{"compound": "CaCuBi", "space_group": "P63mc, no. 186", "system": "tellurium-on-bismuth substitution, 1 in 8", "method": "r²SCAN", "remark": "doubtful: it relaxed to a cell whose proportions differ from the given one's by over 8%", "density of states N(E) averaged over approximately EF ± 0.4 eV [states/eV per atom]": 0.355}
{"compound": "LaO3", "space_group": "Cmcm, no. 63", "system": "(001) face, 6.2 Å film", "method": "HSE", "density of states N(E) averaged over approximately EF ± 0.2 eV [states/eV per atom]": 0.224}
{"compound": "RhAl4Ge", "space_group": "I41/amd", "method": "SCAN+rVV10", "density of states N(E) averaged over approximately EF ± 0.4 eV [states/eV per atom]": 0.259}
{"compound": "hexagonal delafossite ScCuO2", "system": "sodium-on-copper substitution, 1 in 8", "method": "HSE", "theoretical max. energy gap near EF [eV]": 3.621, "theoretical E_LUMO − E_HOMO [eV]": 3.621, "measured": "undoped ScCuO2 (phase not stated): optical gap 3.3 eV"}
{"compound": "Rb3AuI2", "space_group": "I4/mmm", "method": "PET-MAD-S 1.6+D3(BJ) (machine-learned potential)", "remark": "without LO-TO splitting", "top zone-centre optical mode [cm-1]": 93}
{"compound": "NbS2", "space_group": "P-6m2", "system": "sheet, 1 layer", "method": "HSE06+D3(BJ)", "density of states N(E) averaged over approximately EF ± 0.2 eV [states/eV per atom]": 0.755}
{"compound": "Ir2Cu3", "space_group": "R-3m, no. 166", "system": "(10-11) face, 9.2 Å film", "method": "HISS", "density of states N(E) averaged over approximately EF ± 0.2 eV [states/eV per atom]": 0.451}
{"compound": "Rb2Ag2ZrS2Se2", "space_group": "C2, no. 5", "system": "tantalum-on-zirconium substitution, 1 in 4", "method": "PET-OMat-S+D3(BJ) (machine-learned potential)", "substitutional energy [eV]": 1.78}
{"compound": "Tl4InI5", "space_group": "Immm", "system": "(010) surface, 6.9 Å film", "method": "PET-OMAD-S (machine-learned potential)", "surface energy σ [J/m²]": 0.06}
{"compound": "Rh3BSn", "space_group": "I4/mcm, no. 140", "system": "(100) face, 5.7 Å film", "method": "r²SCAN+SOC", "work function [eV]": 4.30}
{"compound": "La2YScO6", "space_group": "Pm, no. 6", "system": "neutral oxygen vacancy (site 6 of 6), 30-atom cell, from the pure elements", "method": "r²SCAN", "defect formation enthalpy ΔHf [eV]": 6.63}
{"compound": "Y4Co3Zn", "space_group": "Pmm2, no. 25", "system": "neutral zinc antisite on the cobalt site (site 2 of 3), 32-atom cell", "method": "r²SCAN", "maximum atomic displacement in the host lattice [Å]": 0.084}
{"compound": "Ca3La2", "space_group": "R-3m, no. 166", "system": "neutral calcium self-interstitial, 35-atom cell, Ca-rich", "method": "r²SCAN+rVV10", "defect formation enthalpy ΔHf [eV]": 1.83}
{"compound": "PtPdSn4", "space_group": "P4/mmm", "system": "neutral Pd interstitial, 24-atom cell, from the pure elements", "method": "r²SCAN", "defect formation enthalpy ΔHf [eV]": 0.63}
{"compound": "Hf3TiC2S2", "space_group": "P3m1, no. 156", "method": "r²SCAN", "density of states N(E) averaged over approximately EF ± 0.4 eV [states/eV per atom]": 0.234}
{"compound": "CuBiO3", "system": "(100)-oriented film, about 10 Å thick (on the ordered crystal's own axes)", "method": "GGA-PBEsol", "work function [eV]": 5.33}
{"compound": "La2Pd5Ge2", "space_group": "P4/mmm, no. 123", "system": "neutral palladium antisite on the lanthanum site (12-fold site), 36-atom cell", "method": "rev-vdW-DF2", "density of states N(E) averaged over approximately EF ± 0.4 eV [states/eV per atom]": 0.538}
{"compound": "Co3Si", "space_group": "P63/mmc, no. 194", "system": "ruthenium-on-silicon substitution, 1 in 6", "method": "GGA-PBEsol", "substitutional energy [eV]": 1.92}
{"compound": "MgAg2Cu", "space_group": "I-4m2", "method": "EAM (force field)", "remark": "without LO-TO splitting", "top zone-centre optical mode [cm-1]": 296}
{"compound": "Hf4SSe5Te2", "space_group": "P3m1", "system": "neutral Hf vacancy (site 2 of 4), 36-atom cell, from the pure elements", "method": "HSE06+D3(BJ)", "remark": "doubtful: it includes the strain energy of another functional's geometry", "defect formation enthalpy ΔHf [eV]": 5.48}
{"compound": "two-layer pseudowollastonite (CaSiO3)", "space_group": "C2/c, no. 15", "system": "niobium-on-silicon substitution (site 1 of 2), 1 in 6", "method": "r²SCAN+rVV10", "remark": "doubtful: differences from other cells or methods may come from unequal k-meshes, smearings or other settings", "largest atomic spin magnetic moment [μ_B]": 0.435}
{"compound": "Al2SiSe", "space_group": "I-42d, no. 122", "system": "(110) face, 10.1 Å film", "method": "HSE", "electron affinity [eV]": 4.39}
{"compound": "CuZrI6", "space_group": "C2", "system": "neutral I vacancy (next to 1 Zr), 32-atom cell, from the pure elements", "method": "BEEF-vdW", "remark": "doubtful: it includes the strain energy of another functional's geometry", "defect formation enthalpy ΔHf [eV]": 0.52}
{"compound": "MnCdAl4O8", "space_group": "F-43m, no. 216", "method": "GGA-PBEsol", "theoretical bandgap [eV]": 1.60}